DFT results

formula  space group  system  method  remark  result  experiment
In3Al2AsSb4  R3m  -  optB88-vdW  -  V/N 32 Å³/atom  -
Cu₃TaSe₂Te₂  Cmm2  -  PET-OMAD-S (machine-learned potential)  -  bulk modulus B 36 GPa  -
yttrium cobalt phosphide YCoP₂  I4̄m2  -  PBEsol  -  ρ_calc 5.448 g/cm3; average nearest-neighbor distance ⟨dNN⟩ 2.350 Å; unit cell dimension a 3.758 Å; c lattice constant 9.058 Å; average of the 4 shortest interatomic distances from the Co site 2.163 Å  -
intermetallic HfFe₅  F4̄3m  [110] axis strained uniaxially by +1.2%  PBEsol  -  density of states within about 0.2 eV of the Fermi energy 0.854 states/eV per atom; spin polarization around the Fermi energy -21.56 %; maximum local spin moment 2.832 Bohr magnetons; strain energy per atom 1.254 meV/atom; uniaxial stress (tension positive) 2.749 GPa  -
In₃GaTe₂SeS  Cm  -  r2SCAN+D3(BJ)  -  lowest zone-centre optic mode frequency (negative when imaginary) 39.11 cm^-1  -
lanthanum dititanate  C2/m  -  PET-OMAD-S (machine-learned potential)  doubtful: it relaxed to a cell whose proportions differ from the given one's by over 8%  bulk modulus B 94 GPa  -
LaAgNiZn  R3m  -  vdW-DF3-opt1  -  V/N 20 Å³/atom  -
Cd₄SeSPo₂  I4̄  -  r²SCAN  -  unit cell dimension a 6.382 Å; c lattice constant 12.67 Å; ρ_calc 6.300 g/cm3; average nearest-neighbor distance ⟨dNN⟩ 2.667 Å  -
intermetallic MnNi₄  I4/m  -  HISS  doubtful: it relaxed to a cell whose proportions differ from the given one's by over 8%  total magnetic moment per atom 1.4 μB per atom  Ni0.8Mn0.2 (alloy): saturation moment per atom 0.43 μB (96 K, at elevated temperature, not extrapolated to 0 K, magnetization)
HgAt  F4̄3m  -  HSE06  -  calculated energy gap 0.0 eV  -
intermetallic Ti₂MoAu  P4/mmm  -  PET-OMAD-S (machine-learned potential)  -  bulk modulus B 158 GPa  -
intermetallic ZrTiCu  P4/mmm  -  PBEsol  -  lowest zone-centre optic mode frequency (negative when imaginary) 94.59 cm^-1  -